formula  symmetry  system  method  remark  result
Nb3Ti2Si3  P63/mcm  on the lattice of Zr3Ti2Si3  GGA-PBEsol  -  electronic density of states near the Fermi level (within about 0.4 eV) 0.952 states/eV per atom
ordered W0.5Mo0.5Al5  P312  -  DFT-LDA  -  electronic density of states near the Fermi level (within about 0.4 eV) 0.187 states/eV per atom
HfTaC2  C2/m  C2/m order  rSCAN  -  electronic density of states near the Fermi level (within about 0.4 eV) 0.244 states/eV per atom
ordered TaSe1.5Te0.5  P3m1  -  rSCAN  -  electronic density of states near the Fermi level (within about 0.4 eV) 0.546 states/eV per atom
LuVIn  Fmm2  +1.5% biaxial strain in the (010) plane, other dimensions held  GGA-PBEsol  -  electronic density of states near the Fermi level (within about 0.4 eV) 0.710 states/eV per atom; maximum site-projected spin moment 2.163 Bohr magnetons; strain energy Es 5.497 meV per atom; average in-plane normal stress (+ tensile, − compressive) 2.650 GPa
ordered ThSbSe0.5S0.5  P21/m  at 3 GPa  r²SCAN  -  electronic density of states near the Fermi level (within about 0.4 eV) 0.494 states/eV per atom
La5Ge3  P63/mcm  -  GGA-PBE  -  electronic density of states near the Fermi level (within about 0.4 eV) 0.980 states/eV per atom
LaNi3  R-3m  -0.5% biaxial strain in the (0001) plane  GGA-PBE  doubtful  electronic density of states near the Fermi level (within about 0.4 eV) 0.827 states/eV per atom
Sn4Pb4C5Ge3  P3m1  -  optB88-vdW  -  electronic density of states near the Fermi level (within about 0.4 eV) 0.313 states/eV per atom
Pt2SSe3  P2/m  -3% uniaxial strain along [010]  PBE+D3(BJ)  doubtful: the average over energy may be far from the value at the Fermi level itself, and can even change the other way  electronic density of states near the Fermi level (within about 0.4 eV) 0.226 states/eV per atom
Zr2TiN3  C2/m  -2.4% uniaxial strain along [010]  GGA-PBE  -  electronic density of states near the Fermi level (within about 0.4 eV) 0.367 states/eV per atom; strain energy Es 7.690 meV per atom; uniaxial stress (+ tensile, − compressive) -9.070 GPa
CaAgIn10  P6/mmm  -  GGA-PBEsol  -  electronic density of states near the Fermi level (within about 0.4 eV) 0.474 states/eV per atom